First-principles data

Task: estimate the the study of a defect in DD-RSH-CAM (with r²SCAN's lattice and size correction) result for O vacancy in SrHfO3 in Pnma.
Answer: DD-RSH-CAM donor ionisation energy E_CBM − E_D of the anion vacancy 1.89 eV and depth of the deepest CTL from the closest band edge (DD-RSH-CAM functional) 2.83 eV

Task: estimate the the study of a defect in DD-RSH-CAM (on r²SCAN's structures) result for the point defect V_O in bixbyite Sc2O3.
Answer: DD-RSH-CAM donor ionisation energy E_CBM − E_D of the anion vacancy 2.20 eV, defect acceptor level above the VBM (DD-RSH-CAM) 6.47 eV and depth of the deepest CTL from the closest band edge (DD-RSH-CAM functional) 3.04 eV

Task: estimate the the study of a defect in DD-RSH-CAM (with r²SCAN's lattice and size correction) result for the point defect V_S in BeZnS2 in #33.
Answer: DD-RSH-CAM donor ionisation energy E_CBM − E_D of the anion vacancy 3.09 eV, defect acceptor level above the VBM (DD-RSH-CAM) 4.29 eV and depth of the deepest CTL from the closest band edge (DD-RSH-CAM functional) 2.20 eV

Task: estimate the the study of a defect in DD-RSH-CAM (with r²SCAN's lattice and size correction) result for the point defect V_S in ZnCaS2 in #33.
Answer: DD-RSH-CAM donor ionisation energy E_CBM − E_D of the anion vacancy 2.20 eV, defect acceptor level above the VBM (DD-RSH-CAM) 3.91 eV and depth of the deepest CTL from the closest band edge (DD-RSH-CAM functional) 2.20 eV

Task: estimate the the study of a defect in DD-RSH-CAM (with r²SCAN+rVV10's lattice and size correction) result for the point defect V_Cl in CdCl2 in #164.
Answer: DD-RSH-CAM donor ionisation energy E_CBM − E_D of the anion vacancy 1.93 eV, defect acceptor level above the VBM (DD-RSH-CAM) 4.86 eV and depth of the deepest CTL from the closest band edge (DD-RSH-CAM functional) 1.93 eV

Q: What does the study of a defect in DD-RSH-CAM (on r²SCAN's structures) give for the point defect V_O in Sm2O3 in #164 (remark: 4f levels left out)?
A: The DD-RSH-CAM donor ionisation energy E_CBM − E_D of the anion vacancy is 1.62 eV, the defect acceptor level above the VBM (DD-RSH-CAM) is 5.72 eV and the depth of the deepest CTL from the closest band edge (DD-RSH-CAM functional) is 1.86 eV.